Task: estimate the r²SCAN result for CoRu (Pmma) (at 300 K).
Answer: third- to second-order force ratio F$_{3}$/F$_{2}$ in percent at classical thermal displacements 14, percent of heat-carrying phonon scattering due to four-phonon processes 11 and coherences' conductivity κ$_{C}$ as a percentage of total lattice thermal conductivity 1

Task: estimate the r²SCAN+rVV10 result for HfSn2F8 (C2/m).
Answer: E$_{form}$ -3.2 eV/atom